monoclinic hafnia (P2_1/c, No. 14), complex of zirconium at the hafnium position and lanthanum at the hafnium position (Zr_Hf–La_Hf), spin magnetic moments of 1 and 0 μB in charge states 0 and -1, respectively
functional: HSE06
remark: from an extrapolated curve; such values missed their lab check
ΔE_rel at q = 0, initial geometry q = -1: 1.08 eV
electron–phonon coupling strength (Huang–Rhys factor) in charge state 0, from the geometry of charge state -1: 34